Task: estimate the LAK on r²SCAN geometries result for an O atom (bonded to 1 Ga and 3 Zn; 3.49 Å from the defect) at an O vacancy holding one H (charge -1; as H on metal; the missing O was bonded to 4 Zn; nearest metals Zn at 1.7 Å, Zn at 2.1 Å, Zn at 2.2 Å, Zn at 2.7 Å and Ga at 3.1 Å) in amorphous gallium zinc oxide with an atomic Ga:Zn ratio of 1:5 (remark: such values missed their lab check; a learned potential made the glass; it may ionize in a larger cell; metals trap two of the electrons, and in HSE06 such forms are almost never as stable as charge +1; the sign means little, as η is near 1).
Answer: quadrupole coupling C_Q of ¹⁷O -1.54 MHz